Relaxed structures from a DFT study of Al on Ga's site next to Sn on Ga's site in GaN (P63mc)

They can include metastable forms, forms that only their symmetry keeps from distorting, and reference structures, such as a clean host or a free molecule. Many lattices were held, and may come from another functional. Learned potentials proposed many of the starting structures, and made any amorphous part.

A supercell with the defect (1 Al, 76 Ga, 78 N and 1 Sn atoms, charge +1), relaxed in r2SCAN:
156
Lattice="11.1438 -2.7574 5.1846 -1.592 -8.2721 10.3692 6.3679 -5.5148 -10.3692" pbc="T T T"
N 7.963 -6.434 -8.415
Ga 6.369 -7.354 -7.778
N 6.37 -7.356 -5.826
N 9.556 -7.356 -5.824
N 12.739 -7.349 -5.814
N 4.779 -4.595 -5.813
Ga 6.368 -9.193 -5.184
Ga 9.547 -9.192 -5.177
Ga 4.776 -6.442 -5.193
Ga 7.961 -6.44 -5.193
Ga 11.142 -6.432 -5.18
N 6.367 -9.192 -3.231
N 9.552 -9.196 -3.228
N 12.737 -9.191 -3.23
N 15.922 -9.189 -3.227
N 4.774 -6.444 -3.238
N 7.962 -6.445 -3.238
N 11.145 -6.434 -3.23
N 3.173 -3.672 -3.238
N 6.369 -3.673 -3.201
Ga 4.775 -10.111 -2.594
Ga 7.958 -10.11 -2.592
Ga 11.147 -10.11 -2.591
Ga 14.33 -10.109 -2.593
Ga 6.367 -7.358 -2.598
Ga 9.558 -7.361 -2.595
Ga 12.738 -7.354 -2.593
Ga 15.923 -7.351 -2.586
Ga 4.75 -4.609 -2.644
Ga 7.986 -4.61 -2.643
N 4.7 -4.635 -0.671
N 8.042 -4.642 -0.671
N 6.368 -12.866 -0.639
N 4.776 -10.111 -0.64
N 7.959 -10.104 -0.639
N 11.152 -10.117 -0.64
N 14.327 -10.113 -0.641
N 3.17 -7.365 -0.643
N 9.567 -7.366 -0.643
N 12.737 -7.354 -0.64
N 6.367 -7.348 -0.639
N 11.159 -4.594 -0.642
N 3.195 -1.838 -0.638
Ga 11.153 -11.951 0
Ga 4.774 -11.95 0
Ga 7.952 -11.938 0.002
Ga 14.33 -11.949 -0.003
Ga 6.366 -9.198 0.001
Ga 9.561 -9.204 0
Ga 12.739 -9.191 -0.001
Ga 4.754 -6.481 0.005
Ga 7.982 -6.485 0.006
Ga 11.151 -6.436 0
Ga 14.324 -6.431 -0.009
Ga 3.129 -3.67 0.007
Sn 6.373 -3.668 -0.013
Ga 1.59 -0.913 0.002
N 9.554 -14.707 1.953
N 11.144 -11.951 1.952
N 14.327 -11.952 1.951
N 4.776 -11.949 1.955
N 7.957 -11.948 1.954
N 3.185 -9.193 1.951
N 6.367 -9.189 1.954
N 9.553 -9.193 1.951
N 12.734 -9.192 1.952
N 1.591 -6.433 1.953
N 4.774 -6.432 1.952
N 7.959 -6.434 1.953
N 11.139 -6.432 1.952
N 3.184 -3.678 1.953
N 6.368 -3.677 2.038
N 9.552 -3.677 1.953
Ga 6.367 -12.866 2.596
Ga 9.55 -12.859 2.593
Ga 12.736 -12.871 2.584
Ga 4.776 -10.111 2.593
Ga 7.961 -10.109 2.59
Ga 11.143 -10.112 2.592
Ga 14.321 -10.117 2.587
Ga 3.176 -7.358 2.594
Ga 6.366 -7.355 2.595
Ga 9.555 -7.36 2.596
Ga 12.726 -7.356 2.587
Ga 1.583 -4.598 2.596
Ga 4.744 -4.614 2.63
Ga 7.994 -4.615 2.631
Ga 11.151 -4.596 2.596
Ga 3.183 -1.837 2.596
Ga 6.377 -1.796 2.621
N 14.325 -15.624 4.54
N 9.553 -12.869 4.544
N 12.734 -12.877 4.537
N 1.596 -10.108 4.544
N 7.962 -10.109 4.542
N 11.14 -10.113 4.545
N 9.545 -7.355 4.547
N 12.718 -7.357 4.541
N 3.182 -7.35 4.546
N 6.366 -7.348 4.545
N 1.592 -4.595 4.546
N 11.146 -4.594 4.547
N 6.369 -12.867 4.554
N 4.778 -10.11 4.552
N 4.774 -4.598 4.562
N 7.966 -4.597 4.563
Ga 12.74 -14.706 5.195
Ga 11.146 -11.952 5.181
Ga 14.322 -11.962 5.182
Ga 4.778 -11.947 5.186
Ga 7.967 -11.944 5.177
Ga 3.183 -9.188 5.179
Ga 6.375 -9.187 5.175
Ga 9.551 -9.194 5.188
Ga 12.726 -9.196 5.185
Ga 1.586 -6.433 5.184
Ga 4.774 -6.44 5.194
Ga 7.958 -6.439 5.196
Ga 11.13 -6.434 5.186
Ga 6.369 -3.676 5.192
Ga 9.558 -3.671 5.193
N 12.739 -14.707 7.144
N 7.971 -11.942 7.134
N 11.149 -11.948 7.134
N 3.179 -9.184 7.136
N 6.377 -9.183 7.127
N 9.55 -9.192 7.142
N 1.588 -6.432 7.136
N 4.779 -6.437 7.145
N 7.959 -6.434 7.145
N 11.143 -6.434 7.136
Ga 4.781 -10.076 7.733
Ga 9.562 -12.867 7.772
Ga 12.737 -12.867 7.776
Ga 1.591 -10.108 7.773
Ga 7.96 -10.105 7.781
Ga 11.142 -10.112 7.775
Ga -0.002 -7.35 7.776
Ga 9.552 -7.352 7.778
Ga 3.179 -7.342 7.774
Ga 6.371 -7.349 7.786
N 7.914 -10.087 9.748
N 11.137 -10.109 9.729
N 4.819 -9.996 9.716
N 6.374 -7.386 9.746
N 9.553 -7.353 9.73
N 3.179 -7.333 9.727
Ga 8.011 -11.932 10.375
Ga 11.156 -11.945 10.371
Al 6.397 -9.151 10.369
Ga 9.548 -9.187 10.369
Ga 3.162 -9.145 10.375
N 11.145 -11.947 12.324
N 6.367 -9.194 12.264
N 9.549 -9.193 12.321
Ga 7.955 -10.104 12.957
